The reaction O-SiH2I* + N2O → O-SiHI(OH)* + N2 (oxidant's insertion; following O-H* + SiH2I2 → O-SiH2I* + HI; the grafted Si is bonded to one O of the surface) on hydroxylated α-cristobalite SiO2(101) (single silanols, 4.9 OH/nm²) (in-plane supercell area of 1.63 nm²) was studied in RPBE//r2SCAN+rVV10 (remark: not checked against measurements), where its energy barrier relative to the adsorbed reactants equals 1.82 eV, its E(TS) − E(separated reactants) equals 1.93 eV, its transition-state energy relative to the adsorbed products equals 5.42 eV and its overall Ea (max. rise from any state to a later state, incl. desorption) equals 1.93 eV.